Q: What does rev-vdW-DF2 give for SnGeS2 (Pmc21)?
A: The cell parameter a is 3.842 angstrom, the lattice parameter b is 4.329 angstrom, the lattice constant c is 10.90 angstrom, the ρ$_{calc}$ is 4.682 g/cm^3, the mean nearest-neighbour (NN) spacing is 2.499 angstrom and the average interlayer spacing is 5.448 angstrom.

Q: What does DFT-PBEsol give for H$_4$K$_2$Na$_2$SSe$_3$ (Cm, No. 8)?
A: The directionally averaged hole effective mass (harmonic mean) is 0.789 m_e.